cubic In3VO6 (space group Ia-3), (111)-oriented surface, on: cation
functional: r²SCAN+U
Ead of H2O on a metal(loid) cation: -1.00 eV

Mn3Ga2O8 (space group C2/m), (100) surface
functional: r²SCAN+U
remark: with the H2O split
Ead of H2O on a metal(loid) cation: -1.44 eV
adsorption energy difference (H2O minus NH3) at a metal or metalloid cation site: 0.13 eV